Relaxed structures from a DFT study of interstitial Mg at the threading screw (c-type) dislocation in AlN (P63mc)

They can include metastable forms and reference structures, such as a clean host or a free molecule. Learned potentials proposed many of the starting structures, and made any amorphous part.

The defect in the dipole's cell (Al336MgN336, charge +2), relaxed in r2SCAN:
673
Lattice="17.0646 -18.8737 2.4891 20.2065 18.8737 -2.4891 0 0 9.9566" pbc="T T T"
N 26.633 11.692 -1.424
N 17.374 11.663 -1.341
N 15.836 14.307 -1.349
N 20.446 11.7 -1.217
N 23.538 11.706 -1.245
N 18.888 14.418 -1.132
N 21.986 14.416 -1.073
Al 14.223 9.869 -1.017
Al 26.659 9.893 -0.874
Al 15.796 7.211 -0.817
Al 17.349 9.869 -0.767
Al 15.796 12.511 -0.835
N 20.419 17.126 -0.843
Al 25.097 7.212 -0.731
Al 20.444 9.891 -0.656
Al 23.547 9.902 -0.691
Al 25.107 12.589 -0.687
Al 18.895 7.185 -0.638
Al 21.996 7.197 -0.607
Al 18.89 12.587 -0.643
Al 21.996 12.594 -0.589
Al 17.324 15.284 -0.574
Al 17.342 4.499 -0.541
Al 23.558 4.504 -0.48
Al 20.445 4.499 -0.44
Al 20.439 15.289 -0.425
Al 18.896 1.809 -0.203
Al 21.998 1.813 -0.171
Al 25.136 1.804 -0.233
N 4.915 4.515 -0.122
N 31.07 1.688 -0.047
Al 17.313 -0.878 0.117
Al 20.427 -0.879 0.121
Al 1.806 0.893 0.056
Al 4.897 0.888 0.069
Al 35.975 0.893 0.092
N 7.979 4.617 0.09
Al 14.119 -0.92 0.209
Al 23.523 -0.873 0.187
Al 7.936 0.929 0.236
N 9.331 2.075 0.164
N 32.783 4.466 0.183
N 27.977 -2.044 0.338
Al 32.81 1.101 0.289
Al 26.558 -0.867 0.418
N 9.595 7.205 0.407
Al 15.767 -3.574 0.505
Al 6.454 3.598 0.468
N 11.062 -4.495 0.597
Al 25.063 -3.589 0.598
N 11.157 4.5 0.589
N 11.149 9.885 0.56
N 29.752 -4.492 0.713
Al 11.059 1.495 0.671
N 29.679 4.455 0.702
Al 12.663 -3.524 0.827
Al 7.976 6.346 0.808
N 12.705 7.197 0.766
Al 26.591 -6.348 0.934
Al 29.676 -1.592 0.876
Al 31.26 3.522 0.914
Al 9.445 3.768 0.877
N 28.178 7.19 0.883
N 14.252 9.886 0.883
N 7.967 -4.479 1.044
Al 28.043 -3.761 1.05
N 12.87 1.956 1.043
N 26.625 9.882 1.025
N 31.482 -1.993 1.064
N 14.278 4.547 1.105
N 15.812 7.201 1.083
N 17.357 9.888 1.13
N 15.804 12.576 1.057
Al 11.126 -6.275 1.175
N 9.551 -1.733 1.207
N 26.608 4.488 1.178
Al 11.113 6.294 1.172
N 25.07 7.196 1.166
N 20.441 9.899 1.244
N 23.53 9.904 1.209
N 25.08 12.603 1.215
Al 9.567 -8.977 1.316
Al 29.725 -6.326 1.291
N 4.886 -4.466 1.329
Al 29.763 6.282 1.272
N 18.896 7.178 1.262
N 21.985 7.189 1.295
Al 12.666 8.982 1.327
N 18.894 12.611 1.257
N 21.985 12.611 1.311
N 17.342 15.321 1.323
N 17.342 4.468 1.358
N 23.529 4.483 1.422
Al 8.008 -6.29 1.544
Al 9.557 -3.612 1.5
N 6.417 -1.768 1.51
N 34.355 -1.708 1.543
N 20.437 4.473 1.461
Al 28.214 8.991 1.464
Al 14.22 11.663 1.477
N 20.436 15.315 1.475
Al 31.331 -3.734 1.632
N 3.331 -1.76 1.641
N 15.767 1.744 1.594
N 28.093 1.717 1.602
Al 12.7 3.673 1.564
Al 14.232 6.333 1.582
Al 15.785 8.99 1.624
N 18.877 1.767 1.698
N 21.976 1.772 1.731
N 25.039 1.776 1.673
Al 28.148 3.615 1.705
Al 26.644 6.314 1.658
Al 25.094 8.996 1.722
Al 17.345 11.667 1.737
Al 26.644 11.661 1.658
Al 15.792 14.345 1.712
Al 17.331 6.288 1.823
Al 18.892 8.98 1.801
Al 21.992 8.995 1.838
Al 23.545 11.693 1.833
Al 6.458 -3.602 1.9
Al 15.768 3.6 1.927
Al 20.438 6.292 1.929
Al 23.54 6.304 1.885
Al 20.441 11.688 1.859
Al 18.884 14.38 1.944
N 17.306 -0.931 2.012
N 20.434 -0.922 2.023
N 1.796 0.935 1.953
N 4.896 0.935 1.972
N 35.95 0.953 1.977
Al 25.078 3.619 2.019
Al 21.993 14.385 2.003
Al 3.346 -3.591 2.052
N 14.095 -0.978 2.129
N 23.549 -0.923 2.095
N 7.939 0.942 2.099
Al 18.877 3.598 2.098
Al 21.982 3.606 2.13
Al 7.88 -0.885 2.205
Al 32.782 -0.899 2.189
Al 10.675 -0.728 2.189
Al 14.132 0.944 2.199
N 32.747 1.057 2.171
Al 20.442 17.074 2.237
N 18.87 -14.363 2.306
N 18.876 -3.606 2.284
N 21.993 -3.604 2.324
Al 1.789 -0.899 2.339
Al 4.886 -0.905 2.312
N 26.627 -0.924 2.313
Al 35.943 -0.889 2.322
N 15.745 -14.354 2.381
N 15.753 -3.616 2.401
Al 29.232 0.639 2.434
Al 17.311 0.909 2.357
Al 20.42 0.913 2.409
Al 23.505 0.92 2.434
Al 26.496 0.92 2.407
N 10.966 0.989 2.426
N 6.47 3.624 2.373
N 17.316 -11.675 2.498
N 20.429 -11.668 2.477
N 18.876 -8.979 2.521
N 17.319 -6.293 2.501
N 20.433 -6.286 2.46
N 25.107 -3.607 2.504
N 23.524 -11.64 2.606
N 15.763 -8.996 2.628
N 21.984 -8.968 2.564
N 23.549 -6.29 2.573
Al 3.36 1.792 2.647
N 14.19 -11.68 2.676
N 14.205 -6.335 2.692
N 12.635 -3.679 2.731
Al 15.741 -1.766 2.742
Al 18.87 -1.778 2.694
Al 21.981 -1.776 2.735
N 29.682 -1.067 2.659
Al 34.448 1.838 2.725
N 9.549 3.694 2.735
N 8.02 6.326 2.707
Al 17.325 -15.275 2.839
Al 20.425 -15.286 2.833
N 25.1 -8.987 2.754
N 26.649 -6.309 2.835
Al 6.435 1.788 2.758
N 31.283 3.7 2.821
N 12.635 -8.988 2.879
Al 20.427 -4.471 2.944
N 28.177 -3.656 2.937
Al 25.074 -1.777 2.896
Al 14.226 -15.245 3.001
Al 18.881 -12.582 3.017
N 11.064 -11.682 2.988
Al 17.327 -4.472 2.982
Al 9.49 1.847 3.034
Al 4.911 4.492 2.953
Al 15.781 -12.571 3.114
Al 21.972 -12.58 3.073
Al 17.335 -9.883 3.139
Al 20.428 -9.877 3.11
Al 18.881 -7.174 3.082
Al 21.973 -7.171 3.121
N 11.078 -6.297 3.076
Al 23.525 -4.478 3.052
N 11.153 6.273 3.072
Al 23.512 -9.868 3.234
N 9.527 -8.986 3.214
Al 15.788 -7.195 3.195
N 29.769 -6.296 3.187
Al 14.24 -4.532 3.181
Al 7.976 4.521 3.221
Al 32.91 4.579 3.214
N 29.728 6.329 3.171
N 12.701 8.965 3.227
Al 14.226 -9.878 3.315
Al 25.063 -7.197 3.312
Al 12.726 -1.955 3.319
Al 28.142 -1.839 3.279
Al 12.658 -12.575 3.356
N 7.948 -6.325 3.443
Al 26.581 -4.521 3.367
N 9.415 -3.721 3.37
Al 31.375 2.01 3.434
N 28.183 9.004 3.366
N 14.256 11.657 3.376
Al 26.625 -9.886 3.489
Al 12.674 -7.191 3.474
N 31.31 -3.585 3.509
N 12.668 3.517 3.461
N 14.246 6.266 3.477
Al 9.56 7.184 3.478
N 15.806 8.967 3.522
Al 11.116 -9.885 3.617
Al 28.173 -7.206 3.612
N 28.069 3.754 3.56
N 26.597 6.348 3.557
N 25.07 9.007 3.622
Al 11.112 9.868 3.64
N 17.371 11.659 3.631
N 26.624 11.681 3.559
N 15.848 14.331 3.593
Al 11.095 -4.503 3.661
Al 11.07 4.488 3.687
N 17.347 6.263 3.722
N 18.906 8.968 3.7
N 21.99 8.988 3.74
N 23.536 11.709 3.734
Al 9.56 -7.198 3.831
Al 29.704 -4.536 3.799
N 6.417 -3.572 3.809
N 10.96 -1.378 3.792
N 15.786 3.559 3.817
Al 29.721 4.576 3.764
N 20.443 6.271 3.829
N 23.529 6.283 3.787
N 20.448 11.693 3.761
N 18.9 14.394 3.85
N 29.676 1.378 3.948
N 25.066 3.582 3.925
Al 12.657 7.176 3.857
N 21.995 14.412 3.905
N 3.326 -3.564 3.951
N 18.887 3.57 3.996
N 21.982 3.574 4.029
Al 28.199 7.23 3.958
Al 14.221 9.857 3.964
N 7.898 -0.866 4.053
N 32.796 -0.842 4.098
N 14.125 0.864 4.113
Al 26.65 9.893 4.108
Al 15.795 12.524 4.121
N 20.452 17.11 4.138
Al 7.958 -4.587 4.16
Al 9.282 -2.051 4.194
Al 31.181 -1.835 4.223
N 1.782 -0.869 4.239
N 4.872 -0.871 4.212
N 35.939 -0.86 4.22
N 17.312 0.876 4.249
Al 14.194 4.478 4.158
Al 15.773 7.176 4.161
Al 25.075 7.237 4.25
Al 17.34 9.861 4.207
N 20.432 0.882 4.308
N 23.529 0.883 4.335
N 26.569 0.889 4.272
Al 12.456 1.76 4.271
Al 26.578 4.624 4.282
Al 18.882 7.18 4.338
Al 20.44 9.887 4.322
Al 23.54 9.908 4.289
Al 18.892 12.572 4.337
Al 25.106 12.593 4.293
Al 4.891 -4.495 4.407
Al 27.946 2.08 4.361
Al 17.311 4.487 4.434
Al 21.985 7.199 4.373
Al 21.996 12.593 4.39
Al 17.337 15.24 4.424
N 3.392 1.82 4.546
Al 20.427 4.497 4.539
Al 23.528 4.512 4.502
Al 6.426 -1.804 4.645
N 15.81 -1.82 4.638
N 18.905 -1.805 4.593
N 22.03 -1.801 4.637
Al 34.379 -1.822 4.613
Al 15.707 1.799 4.613
N 34.522 1.881 4.587
Al 20.447 15.278 4.553
N 20.425 -15.253 4.733
N 17.313 -15.24 4.738
Al 3.341 -1.802 4.725
N 6.522 1.813 4.659
N 20.453 -4.487 4.845
N 25.192 -1.795 4.803
Al 18.86 1.806 4.768
Al 21.972 1.814 4.814
Al 25.056 1.832 4.793
N 14.204 -15.203 4.884
N 18.879 -12.563 4.917
N 17.338 -4.498 4.881
N 9.704 1.855 4.891
N 4.945 4.507 4.856
N 21.986 -12.563 4.974
N 15.766 -12.548 5.012
N 17.332 -9.879 5.037
N 20.439 -9.871 5.01
N 18.889 -7.182 4.982
N 22.001 -7.175 5.022
N 23.58 -4.486 4.956
Al 1.844 0.894 5.032
Al 36.05 0.906 5.046
Al 17.333 -17.068 5.136
N 23.543 -9.868 5.132
N 15.79 -7.214 5.093
N 14.267 -4.605 5.077
Al 17.351 -0.88 5.085
Al 20.45 -0.879 5.1
Al 4.944 0.885 5.057
Al 33.092 0.888 5.107
N 8.06 4.515 5.112
N 32.951 4.681 5.102
N 12.65 -12.511 5.241
N 14.21 -9.859 5.212
N 25.111 -7.192 5.208
N 12.909 -2.067 5.153
N 28.466 -1.743 5.245
Al 14.305 -0.924 5.234
Al 23.567 -0.869 5.173
Al 8.133 0.922 5.165
N 26.689 -4.496 5.256
N 31.661 2.16 5.307
Al 18.885 -14.378 5.385
N 26.66 -9.892 5.386
N 12.646 -7.193 5.376
Al 18.892 -3.571 5.363
Al 21.996 -3.571 5.402
Al 26.724 -0.839 5.362
N 9.608 7.19 5.376
Al 15.795 -14.358 5.473
N 11.087 -9.871 5.517
N 28.219 -7.214 5.508
Al 20.437 -6.267 5.539
Al 15.793 -3.589 5.467
Al 6.481 3.581 5.463
N 11.148 9.87 5.539
Al 17.343 -11.674 5.578
Al 20.432 -11.676 5.555
Al 18.888 -8.972 5.599
Al 21.978 -8.968 5.645
Al 17.342 -6.275 5.575
N 11.082 -4.492 5.561
Al 25.096 -3.567 5.601
Al 11.176 -1.497 5.647
N 11.179 4.495 5.58
N 29.726 4.567 5.649
Al 23.514 -11.667 5.693
Al 14.241 -11.647 5.744
Al 15.8 -8.985 5.706
N 9.53 -7.189 5.732
Al 23.536 -6.272 5.654
N 29.782 -4.546 5.685
Al 29.87 1.53 5.725
Al 25.077 -8.988 5.832
Al 14.267 -6.336 5.785
Al 9.58 3.521 5.8
Al 8.016 6.289 5.779
N 12.702 7.18 5.753
Al 26.632 -6.302 5.908
Al 12.796 -3.763 5.86
Al 31.444 3.96 5.857
N 28.173 7.226 5.862
N 14.254 9.863 5.861
Al 12.677 -8.976 5.956
Al 28.203 -3.587 5.969
N 9.364 -1.953 6.007
N 14.266 4.477 6.04
N 26.631 9.913 6.008
N 15.835 12.512 6.02
Al 11.121 -11.652 6.068
Al 11.124 -6.289 6.139
N 7.955 -4.542 6.064
N 31.339 -1.891 6.149
N 15.807 7.177 6.056
N 25.067 7.221 6.149
N 17.364 9.863 6.105
N 12.682 1.73 6.207
N 28.139 1.933 6.218
N 26.591 4.558 6.166
Al 11.11 6.272 6.162
N 18.9 7.172 6.239
N 20.443 9.9 6.224
N 23.531 9.916 6.189
N 18.893 12.612 6.241
N 25.089 12.618 6.192
Al 9.566 -8.975 6.29
Al 29.723 -6.337 6.281
N 4.887 -4.461 6.308
N 17.344 4.47 6.337
Al 29.767 6.359 6.263
N 21.988 7.19 6.274
Al 12.666 8.967 6.306
N 21.988 12.617 6.29
N 17.312 15.331 6.34
N 20.445 4.471 6.439
N 23.54 4.477 6.402
Al 28.215 9.02 6.448
Al 14.227 11.639 6.445
Al 8.001 -6.329 6.545
Al 9.535 -3.672 6.529
Al 31.312 -3.731 6.516
N 34.427 -1.807 6.513
N 6.467 -1.74 6.542
N 15.819 1.771 6.517
Al 12.679 3.609 6.495
Al 14.226 6.287 6.536
N 20.435 15.319 6.453
N 3.354 -1.759 6.627
Al 28.173 3.718 6.644
Al 15.785 8.97 6.597
Al 26.664 11.701 6.637
Al 29.809 -1.064 6.654
N 18.9 1.769 6.669
N 22.01 1.77 6.713
N 25.136 1.759 6.689
Al 26.64 6.356 6.662
Al 25.096 9.019 6.706
Al 17.361 11.634 6.717
Al 15.831 14.235 6.708
Al 17.333 6.286 6.801
Al 18.898 8.971 6.78
Al 21.996 8.997 6.817
Al 20.445 11.691 6.839
Al 23.552 11.704 6.812
Al 6.465 -3.597 6.879
N 33.225 0.829 6.944
N 1.849 0.931 6.931
N 36.074 0.933 6.943
Al 15.776 3.604 6.904
Al 20.443 6.29 6.908
Al 23.546 6.306 6.864
Al 18.884 14.391 6.928
N 17.363 -17.039 7.028
Al 3.353 -3.591 7.035
N 17.35 -0.929 6.99
N 20.461 -0.92 7
N 4.951 0.936 6.952
Al 25.106 3.625 7.012
Al 21.998 14.393 6.982
Al 32.878 -0.968 7.073
N 14.298 -0.943 7.1
N 23.589 -0.921 7.068
N 8.153 0.981 7.086
Al 18.886 3.6 7.073
Al 21.995 3.605 7.112
Al 8.102 -0.94 7.154
N 30.381 0.648 7.185
Al 11.581 0.704 7.189
Al 14.365 0.883 7.211
Al 31.781 1.905 7.245
Al 20.431 17.082 7.211
N 18.894 -14.359 7.285
N 18.892 -3.605 7.264
N 22.008 -3.602 7.3
N 26.789 -0.954 7.259
Al 1.811 -0.901 7.319
Al 4.925 -0.903 7.297
Al 35.974 -0.906 7.28
Al 17.353 0.912 7.332
N 15.79 -14.338 7.371
N 20.443 -6.287 7.439
N 15.776 -3.617 7.373
N 11.26 -1.011 7.419
Al 20.447 0.914 7.387
Al 23.562 0.923 7.419
Al 26.726 0.972 7.405
N 6.494 3.622 7.358
N 17.337 -11.664 7.477
N 20.444 -11.671 7.456
N 18.886 -8.977 7.5
N 21.995 -8.976 7.544
N 17.332 -6.291 7.476
N 25.123 -3.6 7.493
N 23.55 -11.671 7.589
N 14.239 -11.611 7.644
N 15.781 -8.974 7.606
N 23.556 -6.289 7.553
Al 3.398 1.791 7.623
N 25.105 -8.997 7.729
N 14.224 -6.317 7.685
N 12.691 -3.695 7.721
Al 18.897 -1.776 7.676
Al 22.004 -1.774 7.712
Al 6.512 1.772 7.694
Al 34.59 1.776 7.727
N 31.371 3.647 7.716
N 9.609 3.679 7.705
N 8.034 6.337 7.67
Al 17.354 -15.273 7.821
Al 20.448 -15.286 7.811
N 26.657 -6.33 7.798
Al 15.812 -1.782 7.764
N 12.646 -8.968 7.857
Al 20.439 -4.471 7.922
N 28.224 -3.664 7.86
Al 25.119 -1.755 7.853
Al 4.925 4.486 7.935
Al 14.262 -15.237 7.956
Al 18.894 -12.58 7.996
N 11.092 -11.646 7.976
N 11.083 -6.27 8.041
Al 17.342 -4.475 7.957
Al 23.534 -4.474 8.035
Al 12.752 -1.851 8.03
Al 15.799 -12.555 8.086
Al 21.985 -12.59 8.055
Al 17.345 -9.875 8.118
Al 20.435 -9.88 8.089
Al 18.889 -7.174 8.06
Al 21.98 -7.175 8.1
N 11.158 6.296 8.063
Al 23.523 -9.887 8.21
N 9.531 -8.959 8.193
Al 15.803 -7.182 8.183
N 29.76 -6.335 8.181
Al 14.27 -4.514 8.208
Al 8.006 4.535 8.151
Al 32.922 4.515 8.243
N 29.754 6.291 8.157
N 12.704 8.979 8.205
Al 12.735 -12.469 8.349
Al 14.248 -9.84 8.297
Al 25.067 -7.207 8.282
Al 26.603 -4.542 8.293
Al 9.524 1.956 8.289
N 28.189 8.989 8.346
N 14.255 11.668 8.346
Al 12.68 -7.173 8.447
N 7.986 -6.263 8.441
N 31.391 -3.815 8.397
N 9.567 -3.52 8.426
N 12.822 3.719 8.364
N 14.286 6.323 8.437
Al 26.625 -9.903 8.465
Al 28.063 -1.945 8.461
N 28.185 3.659 8.484
Al 9.563 7.189 8.462
N 15.815 8.989 8.498
Al 11.124 -9.852 8.598
Al 28.165 -7.226 8.597
Al 11.145 4.505 8.647
N 26.625 6.305 8.553
N 25.081 8.998 8.603
Al 11.113 9.869 8.619
Al 11.166 -4.487 8.66
N 29.866 -1.339 8.748
Al 29.79 4.503 8.735
N 17.36 6.274 8.703
N 18.911 8.972 8.68
N 21.994 8.988 8.717
Al 9.576 -7.173 8.822
Al 29.718 -4.569 8.756
N 6.445 -3.554 8.771
N 11.284 1.367 8.78
N 15.818 3.573 8.814
N 20.452 6.272 8.807
N 23.539 6.278 8.762
Al 12.675 7.193 8.823
N 3.338 -3.561 8.934
Al 30.808 0.217 8.874
N 25.098 3.572 8.902
Al 28.219 7.203 8.943
N 32.691 -0.81 8.966
N 18.907 3.572 8.972
N 22 3.575 9.009
Al 8.037 -4.476 9.119
N 8.107 -0.86 9.068
N 14.346 0.865 9.057
Al 31.503 -2.206 9.196
Al 9.777 -1.758 9.221
N 1.784 -0.87 9.22
N 4.918 -0.87 9.19
N 35.918 -0.852 9.185
N 17.368 0.877 9.23
Al 12.96 2.05 9.189
Al 26.681 4.524 9.233
Al 14.277 4.587 9.158
N 26.667 0.814 9.288
N 20.454 0.882 9.284
N 23.554 0.881 9.309
Al 4.916 -4.48 9.384
N 3.35 1.819 9.522
Mg 28.383 1.892 9.531
Al 6.525 -1.795 9.563
N 18.875 -1.804 9.576
N 21.994 -1.805 9.611
Al 34.344 -1.75 9.598
N 6.437 1.829 9.589
N 34.381 1.836 9.639
N 20.443 -15.253 9.711
N 17.335 -15.248 9.722
Al 3.363 -1.796 9.696
N 15.733 -1.806 9.665
N 25.092 -1.82 9.749
Al 15.813 1.806 9.655
N 20.434 -4.489 9.823
N 14.222 -15.265 9.862
N 18.881 -12.562 9.896
N 17.311 -4.491 9.86
N 23.545 -4.501 9.934
N 12.549 -1.853 9.888
N 15.767 -12.556 9.986
N 21.99 -12.569 9.954
N 17.323 -9.874 10.018
N 20.433 -9.873 9.989
N 18.876 -7.18 9.961
N 21.987 -7.182 9.999
Al 17.389 -17.077 10.119
N 23.536 -9.876 10.107
N 15.764 -7.188 10.08
N 14.189 -4.509 10.099
N 14.206 -9.866 10.197
N 25.084 -7.223 10.181
N 26.606 -4.6 10.189
N 12.668 -12.554 10.252
N 12.632 -7.187 10.346
Al 18.874 -3.571 10.341
Al 15.799 -14.37 10.435
Al 18.897 -14.377 10.363
N 26.658 -9.891 10.366
Al 21.975 -3.573 10.38
Al 20.434 -11.678 10.534
N 11.089 -9.878 10.495
N 28.208 -7.211 10.498
Al 20.426 -6.269 10.517
Al 17.34 -11.675 10.554
Al 18.882 -8.972 10.578
Al 21.973 -8.972 10.621
Al 17.329 -6.269 10.559
Al 23.521 -6.283 10.628
Al 14.247 -11.659 10.737
Al 23.519 -11.672 10.663
Al 15.787 -8.973 10.688
N 9.534 -7.185 10.719
Al 25.066 -9.003 10.81
Al 14.226 -6.285 10.758
Al 12.675 -8.971 10.936
Al 11.129 -11.664 11.049
N 17.301 -17.051 12.02
